Relaxed structures from a DFT study of interstitial Cu at the As core of the 90° Shockley partial in AlAs (F-43m)

They can include metastable forms and reference structures, such as a clean host or a free molecule. Learned potentials proposed many of the starting structures, and made any amorphous part.

The defect in the dipole's cell (Al288As288Cu, charge -2, net moment 1 μB), relaxed in r2SCAN:
577
Lattice="19.6482 -19.728 0.0167 22.0094 19.728 -0.0284 0 0 16.0645" pbc="T T T"
As 20.459 -16.854 0.049
Al 22.752 -16.025 0.039
As 15.69 -13.555 0.035
As 22.645 -13.564 0.024
Al 18.014 -12.732 0.032
Al 24.932 -12.706 0.009
As 10.99 -10.27 0.034
As 17.978 -10.267 0.021
As 24.894 -10.261 0.004
Al 13.322 -9.427 0.015
Al 20.3 -9.449 0.015
As 20.326 -6.986 0.011
Al 22.645 -6.162 0.002
Al 29.513 -6.248 0.008
Al 8.608 -6.128 0.029
Al 15.705 -6.143 0.01
As 8.516 -3.671 0.034
As 15.832 -3.686 0.003
As 22.762 -3.699 -0.003
As 36.243 -3.741 0.033
Al 3.819 -2.873 0.038
Al 18.188 -2.861 0.005
As 18.555 -0.417 -0.002
As 38.246 -0.416 0.019
Al 35.888 0.361 0.05
As 35.492 2.831 0.043
As 21.204 2.885 -0.009
Al 30.654 3.606 0.044
Al 37.807 3.705 0.031
Al 16.697 3.778 -0.003
As 30.664 6.098 0.015
As 16.759 6.222 -0.001
As 23.647 6.172 -0.007
Al 19.057 7.023 -0.002
Al 25.986 6.971 -0.01
Al 33 6.962 0.019
As 26.007 9.439 0
As 19.063 9.476 0.006
Al 14.457 10.242 0.015
Al 21.369 10.289 0.003
Al 28.337 10.259 0.003
As 14.419 12.683 0.048
As 21.32 12.747 0.011
As 28.301 12.73 0.001
Al 16.699 13.539 0.013
Al 23.631 13.561 0.007
As 23.518 16.019 0.013
Al 18.862 16.853 0.017
Al 31.837 -3.012 0.127
As 3.477 -0.423 0.112
Al 1.15 0.417 0.077
Al 7.941 0.4 0.054
Al 13.974 0.627 0.254
As 32.24 -0.642 0.47
Al 11.655 0.612 1.368
As 12.249 -3.575 1.87
As 28.752 -0.486 1.899
Al 24.341 0.423 1.929
As 10.981 2.937 1.93
As 19.185 -13.557 2.036
As 26.079 -13.528 2
Al 14.482 -12.765 2.041
Al 21.494 -12.738 2.028
As 14.475 -10.278 2.029
As 21.451 -10.278 2.02
As 28.342 -10.281 1.995
Al 23.757 -9.451 2.015
Al 30.658 -9.521 2.003
Al 9.83 -9.402 2.043
Al 16.81 -9.446 2.029
As 30.642 -7.095 2
As 16.844 -6.975 2.029
As 23.773 -6.996 2.008
As 9.837 -6.908 2.035
Al 19.18 -6.156 2.019
Al 26.084 -6.192 1.998
Al 12.185 -6.059 1.964
As 19.306 -3.692 2.02
As 26.162 -3.734 1.986
Al 21.645 -2.857 2
Al 28.472 -2.945 1.981
Al 14.688 -2.809 1.993
As 34.727 -0.505 2.002
As 21.987 -0.406 1.987
Al 17.529 0.426 2.034
Al 39.325 0.421 2.04
As 4.248 2.866 2.024
As 17.776 2.887 2.006
As 24.7 2.873 1.983
Al 34.214 3.557 2.042
Al 20.083 3.72 2.007
Al 27.078 3.661 1.981
Al 6.506 3.753 1.978
Al 13.247 3.802 1.973
As 27.153 6.136 1.999
As 34.159 6.07 2.02
As 13.307 6.236 2.003
As 20.184 6.181 2.008
Al 8.727 7.009 1.961
Al 15.611 7.01 2.011
Al 22.501 7 2.007
Al 29.499 6.951 2.027
As 29.519 9.44 2.017
As 15.611 9.453 2.024
As 22.525 9.463 2.013
Al 17.903 10.283 2.018
Al 24.848 10.277 2.013
As 17.851 12.737 2.027
As 24.812 12.744 2.017
Al 20.146 13.563 2.02
Al 27.134 13.579 2.017
As 20.026 16.018 2.025
Al 22.317 16.848 2.017
As 22.006 19.305 2.027
As 16.996 -16.845 2.055
Al 19.303 -16.017 2.051
Al 32.923 -6.263 2.09
As 5.037 -3.683 2.05
Al 35.125 -2.906 2.057
Al 7.359 -2.797 2.078
As 15.26 -0.415 2.067
Al 4.673 0.42 2.089
As 31.775 2.753 2.086
As 32.879 -3.835 2.165
As 7.047 -0.347 2.2
Al 31.031 0.367 2.28
As 11.794 -0.386 3.682
Al 11.196 -2.756 3.939
Al 27.665 0.391 3.868
Al 22.76 -16.027 4.048
As 15.695 -13.557 4.044
As 22.642 -13.57 4.034
Al 18.017 -12.734 4.04
Al 24.939 -12.745 4.022
As 10.993 -10.273 4.043
As 17.982 -10.271 4.032
As 24.886 -10.295 4.018
Al 20.302 -9.452 4.026
Al 27.19 -9.498 4.005
Al 13.316 -9.398 4.026
As 27.175 -7.062 4.005
As 20.329 -6.992 4.02
As 13.33 -6.907 4.004
Al 29.492 -6.342 4.001
Al 22.644 -6.162 4.012
Al 15.687 -6.117 4.034
Al 8.682 -6.011 4.047
As 29.477 -3.93 3.969
As 22.756 -3.704 4.003
As 15.785 -3.649 4.041
Al 3.794 -2.88 4.048
Al 25.076 -2.884 3.989
Al 18.165 -2.842 4.023
As 3.461 -0.426 4.043
As 25.355 -0.428 3.971
As 38.212 -0.41 4.047
Al 1.139 0.417 4.039
Al 14.088 0.4 4.042
Al 20.893 0.431 4.023
Al 35.838 0.393 3.998
As 28.223 2.818 4.01
As 14.335 2.873 3.968
As 21.22 2.884 4.011
As 35.494 2.854 4.037
As 7.58 3.01 4.012
Al 16.631 3.705 4.007
Al 23.56 3.706 4.004
Al 37.814 3.706 4.022
Al 9.879 3.784 3.961
As 9.871 6.227 3.963
As 16.728 6.166 4.018
As 23.661 6.173 4.01
Al 12.167 7.02 4.006
Al 19.031 6.995 4.017
Al 26 6.98 4.014
Al 33.001 6.959 4.023
As 12.156 9.452 4.009
As 19.049 9.455 4.025
As 26.031 9.458 4.018
Al 14.461 10.242 4.036
Al 21.356 10.278 4.022
Al 28.362 10.305 4.024
As 21.309 12.737 4.028
As 28.362 12.795 4.02
Al 16.702 13.548 4.044
Al 23.619 13.554 4.023
As 23.498 16.012 4.024
Al 18.868 16.862 4.037
As 20.464 -16.854 4.053
As 36.252 -3.73 4.077
As 8.713 -3.496 4.055
As 18.554 -0.399 4.08
Al 30.638 3.614 4.074
As 30.658 6.103 4.055
As 14.43 12.677 4.069
Al 31.696 -3.031 4.162
Al 8.061 0.612 4.291
As 31.168 -0.616 4.584
Al 10.379 0.607 5.398
As 28.865 -0.652 5.706
As 10.996 2.939 5.948
As 19.185 -13.557 6.049
As 26.074 -13.531 6.045
Al 14.531 -12.709 6.048
Al 21.494 -12.742 6.043
As 21.445 -10.283 6.036
As 28.341 -10.285 6.013
As 14.497 -10.239 6.031
Al 23.751 -9.461 6.024
Al 30.651 -9.503 6.031
Al 9.832 -9.402 6.05
Al 16.829 -9.431 6.038
As 30.629 -7.073 6.033
As 16.858 -6.969 6.028
As 23.758 -7.009 6.021
As 9.838 -6.909 6.05
Al 19.19 -6.154 6.027
Al 26.069 -6.222 6.014
Al 12.184 -6.056 6.031
As 26.125 -3.773 5.999
As 5.011 -3.71 6.046
As 19.313 -3.697 6.018
As 12.242 -3.568 6.032
Al 28.443 -3.069 5.97
Al 21.649 -2.864 6.013
Al 7.322 -2.813 6.046
As 21.997 -0.416 6.019
Al 24.315 0.429 5.998
Al 39.368 0.433 6.031
As 4.231 2.87 6.047
As 17.752 2.879 6.02
As 24.704 2.877 6.017
Al 6.502 3.75 6.044
Al 13.28 3.737 5.986
Al 20.071 3.705 6.015
Al 27.083 3.664 6.026
Al 34.321 3.716 6.043
As 27.156 6.139 6.029
As 13.302 6.189 6.002
As 20.179 6.17 6.022
As 34.218 6.182 6.034
Al 8.726 7.003 5.981
Al 15.599 6.999 6.027
Al 22.497 6.989 6.019
As 15.605 9.448 6.045
As 29.52 9.446 6.038
As 22.522 9.453 6.026
Al 17.901 10.278 6.035
Al 24.844 10.267 6.026
As 17.856 12.732 6.048
As 24.802 12.731 6.028
Al 20.15 13.566 6.038
Al 27.122 13.562 6.024
As 20.034 16.025 6.043
Al 22.328 16.855 6.037
As 22.059 19.317 6.037
As 16.997 -16.838 6.06
Al 19.307 -16.018 6.059
Al 32.918 -6.251 6.084
As 32.856 -3.814 6.144
Al 35.084 -2.891 6.071
Al 14.652 -2.784 6.069
As 6.763 -0.413 6.119
As 34.805 -0.427 6.057
Al 4.492 0.408 6.087
Al 17.366 0.432 6.075
As 31.99 2.862 6.061
Al 29.501 6.959 6.057
As 14.982 -0.338 6.191
Al 32.508 0.457 6.313
As 10.23 -0.405 7.693
Al 10.834 -2.785 7.949
As 25.521 -0.429 7.921
Al 27.969 0.34 7.865
Al 24.928 -12.714 8.039
As 24.886 -10.271 8.035
Al 27.196 -9.485 8.021
Al 13.331 -9.413 8.043
Al 20.305 -9.445 8.044
As 20.325 -6.983 8.039
As 27.184 -7.047 8.025
As 13.363 -6.941 8.018
Al 29.491 -6.274 8.035
Al 22.643 -6.163 8.03
Al 15.711 -6.136 8.039
As 29.498 -3.85 8.022
As 15.838 -3.681 8.032
As 22.757 -3.701 8.02
Al 18.196 -2.858 8.033
Al 25.082 -2.871 8.004
As 18.566 -0.416 8.027
As 38.275 -0.404 8.047
Al 20.886 0.43 8.015
Al 35.955 0.44 8.028
As 28.325 2.797 7.998
As 7.642 2.877 8.025
As 21.208 2.882 8.025
As 14.415 3.024 8.02
Al 23.55 3.704 8.022
Al 37.847 3.731 8.043
Al 9.896 3.77 7.96
Al 16.697 3.776 8.031
As 9.866 6.213 7.986
As 16.76 6.219 8.035
As 23.65 6.167 8.03
Al 12.17 6.995 8.01
Al 19.056 7.022 8.032
Al 25.988 6.967 8.036
Al 33.016 6.988 8.042
As 12.158 9.434 8.015
As 26.009 9.437 8.038
As 19.065 9.475 8.04
Al 21.37 10.29 8.036
Al 28.337 10.263 8.048
As 21.322 12.749 8.043
As 28.302 12.732 8.039
Al 23.632 13.564 8.039
As 23.52 16.022 8.041
Al 18.866 16.859 8.049
As 20.454 -16.854 8.074
Al 22.748 -16.028 8.068
As 22.641 -13.568 8.053
As 15.711 -13.532 8.061
Al 18.031 -12.721 8.058
As 10.997 -10.251 8.062
As 17.985 -10.257 8.051
Al 8.609 -6.128 8.062
As 8.517 -3.671 8.066
As 36.236 -3.717 8.078
Al 3.821 -2.871 8.068
Al 31.747 -2.935 8.141
As 3.476 -0.421 8.137
Al 1.148 0.419 8.094
Al 7.941 0.401 8.086
As 35.528 2.893 8.053
Al 30.742 3.585 8.063
As 30.691 6.087 8.057
Al 14.452 10.26 8.05
As 14.41 12.709 8.083
Al 16.694 13.553 8.051
As 31.375 -0.522 8.202
Al 13.974 0.627 8.288
Al 11.655 0.614 9.402
As 12.252 -3.573 9.902
Al 32.775 0.487 9.907
As 26.079 -13.527 10.032
As 28.344 -10.277 10.028
Al 23.742 -9.477 10.047
Al 30.66 -9.507 10.037
As 30.639 -7.076 10.036
As 23.736 -7.032 10.042
Al 26.04 -6.253 10.032
Al 12.187 -6.057 9.997
As 26.064 -3.82 10.022
Al 28.353 -3.066 10.018
Al 21.652 -2.855 10.03
Al 14.692 -2.809 10.024
As 28.451 -0.665 9.982
As 22.006 -0.407 10.016
Al 24.373 0.407 9.954
As 10.98 2.94 9.962
As 17.776 2.884 10.038
As 24.725 2.86 10.014
Al 27.115 3.629 10.011
Al 20.082 3.716 10.037
Al 6.504 3.754 10.01
Al 13.245 3.805 10.006
As 27.168 6.114 10.03
As 13.306 6.24 10.035
As 20.184 6.178 10.04
Al 8.727 7.013 9.994
Al 15.609 7.013 10.041
Al 22.5 7 10.038
As 22.526 9.463 10.045
Al 17.904 10.285 10.047
Al 24.847 10.281 10.045
As 24.813 12.747 10.049
Al 22.325 16.851 10.046
As 17 -16.831 10.087
Al 19.309 -16.015 10.082
As 19.186 -13.556 10.068
Al 14.546 -12.695 10.074
Al 21.493 -12.746 10.061
As 21.439 -10.29 10.053
As 14.503 -10.226 10.06
Al 9.832 -9.402 10.077
Al 16.834 -9.417 10.062
As 16.855 -6.954 10.061
As 9.839 -6.908 10.068
Al 32.907 -6.196 10.106
Al 19.19 -6.145 10.051
As 5.036 -3.679 10.083
As 19.313 -3.685 10.051
Al 35.098 -2.909 10.099
Al 7.359 -2.796 10.11
As 15.265 -0.415 10.099
As 34.984 -0.434 10.102
Al 4.669 0.422 10.119
Al 17.536 0.422 10.064
Al 39.36 0.442 10.065
As 4.243 2.867 10.056
As 32.044 2.852 10.077
Al 34.358 3.746 10.071
As 34.232 6.203 10.052
Al 29.517 6.927 10.065
As 29.527 9.424 10.053
As 15.61 9.458 10.051
As 17.855 12.74 10.055
Al 20.15 13.565 10.05
Al 27.134 13.584 10.051
As 20.032 16.023 10.053
As 22.026 19.308 10.054
As 32.828 -3.736 10.177
As 7.045 -0.345 10.231
Cu 30.668 -0.354 10.476
As 11.795 -0.386 11.714
Al 27.187 -9.506 12.041
As 27.167 -7.075 12.041
As 13.332 -6.902 12.039
Al 29.483 -6.345 12.047
As 29.448 -3.941 12.015
As 22.741 -3.71 12.045
Al 25.058 -2.895 12.034
Al 11.197 -2.757 11.972
As 25.323 -0.438 12.034
Al 27.647 0.354 11.98
As 28.272 2.776 12.028
As 14.334 2.873 11.999
As 21.221 2.881 12.039
As 7.578 3.012 12.044
Al 16.63 3.704 12.037
Al 23.563 3.7 12.022
Al 9.878 3.787 11.993
As 9.871 6.231 11.996
As 16.727 6.166 12.046
As 23.663 6.169 12.037
Al 12.167 7.025 12.038
Al 19.03 6.993 12.046
Al 26.001 6.979 12.031
As 12.155 9.459 12.042
As 26.032 9.457 12.045
As 20.458 -16.853 12.092
Al 22.757 -16.029 12.084
As 22.64 -13.573 12.07
As 15.716 -13.532 12.083
Al 24.937 -12.75 12.057
Al 18.034 -12.722 12.079
As 10.995 -10.269 12.081
As 17.987 -10.262 12.067
As 24.883 -10.302 12.053
Al 13.32 -9.392 12.063
Al 20.305 -9.45 12.062
As 20.325 -6.991 12.057
Al 22.638 -6.167 12.05
Al 15.69 -6.113 12.069
Al 8.682 -6.013 12.08
As 36.262 -3.722 12.094
As 15.788 -3.647 12.075
As 8.713 -3.496 12.088
Al 3.795 -2.878 12.081
Al 18.169 -2.842 12.056
As 3.463 -0.424 12.077
As 18.56 -0.399 12.111
As 38.298 -0.4 12.092
Al 1.142 0.42 12.077
Al 14.089 0.4 12.073
Al 20.903 0.428 12.051
Al 35.991 0.473 12.112
As 35.533 2.911 12.089
Al 30.723 3.505 12.095
Al 37.851 3.734 12.075
As 30.69 6.031 12.068
Al 33.01 6.965 12.065
As 19.049 9.453 12.052
Al 14.457 10.258 12.055
Al 21.356 10.278 12.051
Al 28.364 10.301 12.052
As 14.425 12.7 12.071
As 21.31 12.738 12.058
As 28.363 12.793 12.051
Al 16.705 13.551 12.068
Al 23.619 13.557 12.054
As 23.499 16.015 12.056
Al 18.884 16.862 12.068
Al 31.658 -3.017 12.226
Al 8.059 0.613 12.323
As 31.147 -0.622 12.681
Al 10.378 0.607 13.429
As 28.856 -0.644 13.836
As 28.341 -10.285 14.05
Al 26.068 -6.224 14.05
As 26.121 -3.778 14.042
Al 28.432 -3.051 14.016
As 34.841 -0.43 14.041
Al 24.293 0.433 14.042
As 10.995 2.939 13.979
As 17.751 2.88 14.05
As 24.701 2.878 14.037
Al 13.28 3.737 14.016
Al 20.071 3.705 14.042
Al 27.079 3.672 14.009
As 27.154 6.143 14.042
As 13.302 6.188 14.032
Al 8.726 7.003 14.017
Al 22.497 6.989 14.044
As 16.998 -16.838 14.118
Al 19.307 -16.018 14.105
As 19.186 -13.557 14.09
As 26.074 -13.531 14.08
Al 14.527 -12.715 14.087
Al 21.495 -12.742 14.081
As 21.445 -10.283 14.072
As 14.494 -10.244 14.068
Al 23.751 -9.462 14.058
Al 30.651 -9.503 14.069
Al 9.831 -9.407 14.085
Al 16.826 -9.434 14.073
As 30.635 -7.074 14.071
As 16.855 -6.972 14.064
As 23.757 -7.011 14.057
As 9.837 -6.913 14.085
Al 32.932 -6.273 14.111
Al 19.187 -6.156 14.064
Al 12.183 -6.058 14.067
As 5.01 -3.71 14.078
As 19.309 -3.699 14.057
As 12.241 -3.57 14.066
Al 21.643 -2.866 14.055
Al 35.1 -2.895 14.093
Al 7.321 -2.813 14.079
Al 14.652 -2.785 14.102
As 21.981 -0.417 14.065
Al 4.49 0.408 14.124
Al 17.366 0.432 14.104
Al 39.391 0.436 14.103
As 31.983 2.828 14.149
As 4.231 2.87 14.082
Al 6.502 3.75 14.078
Al 34.316 3.7 14.106
As 20.178 6.17 14.051
As 34.213 6.169 14.076
Al 29.508 6.936 14.055
Al 15.598 7.001 14.052
As 29.523 9.43 14.057
As 15.603 9.451 14.063
As 22.52 9.453 14.055
Al 17.901 10.275 14.061
Al 24.842 10.267 14.052
As 17.857 12.728 14.071
As 24.801 12.731 14.058
Al 20.151 13.564 14.069
Al 27.121 13.562 14.053
As 20.038 16.022 14.076
Al 22.331 16.853 14.072
As 22.074 19.316 14.083
As 32.883 -3.847 14.152
As 6.762 -0.413 14.152
As 14.983 -0.339 14.222
Al 32.534 0.424 14.381
As 10.229 -0.405 15.725
Al 27.886 0.387 15.902
Al 25.086 -2.87 16.042
Al 10.832 -2.785 15.981
As 25.494 -0.422 15.98
As 28.251 2.834 16.012
Al 23.545 3.711 16.043
Al 9.896 3.768 15.992
As 9.866 6.209 16.019
Al 12.171 6.988 16.042
As 12.161 9.424 16.047
Al 27.204 -9.471 16.057
As 13.358 -6.952 16.054
As 27.204 -7.026 16.059
As 29.544 -3.808 16.051
Al 20.869 0.434 16.051
As 7.643 2.875 16.057
As 14.416 3.023 16.051
